Computed values

Within r2SCAN shifted to the HSE06 gap, Sn2GeF6 (#2) is found to have a threshold energy for direct absorption of 1 per micrometer of 4.62 eV, a computed optical absorption onset relative to Eg of 0.29 eV, a threshold energy for direct absorption of 10 per micrometer of 4.97 eV, an optical absorption coefficient for vertical transitions at a wavelength of 589 nm of 0.00 per μm and a theoretical maximum power conversion efficiency of a 0.5 μm thick solar cell from direct absorption of 0.0 %. Within r2SCAN+rVV10 shifted to the HSE06 gap, C16H26Cl2N2O16 (#2) is found to have a threshold energy for direct absorption of 1 per micrometer of 3.97 eV, a computed optical absorption onset relative to Eg of 0.08 eV, a threshold energy for direct absorption of 10 per micrometer of 4.29 eV, an optical absorption coefficient for vertical transitions at a wavelength of 589 nm of 0.00 per μm and a theoretical maximum power conversion efficiency of a 0.5 μm thick solar cell from direct absorption of 0.0 %. Within r2SCAN shifted to the HSE06 gap, Na6HCl5 (#12) is found to have a threshold energy for direct absorption of 1 per micrometer of 6.07 eV, a computed optical absorption onset relative to Eg of 0.20 eV, a threshold energy for direct absorption of 10 per micrometer of 6.11 eV, an optical absorption coefficient for vertical transitions at a wavelength of 589 nm of 0.00 per μm and a theoretical maximum power conversion efficiency of a 0.5 μm thick solar cell from direct absorption of 0.0 %. Within r2SCAN+U shifted to the HSE06 gap, nickel orthotellurate (#146) is found to have a threshold energy for direct absorption of 1 per micrometer of 4.06 eV, a computed optical absorption onset relative to Eg of 0.69 eV, a threshold energy for direct absorption of 10 per micrometer of 4.60 eV, an optical absorption coefficient for vertical transitions at a wavelength of 589 nm of 0.00 per μm and a theoretical maximum power conversion efficiency of a 0.5 μm thick solar cell from direct absorption of 0.3 %.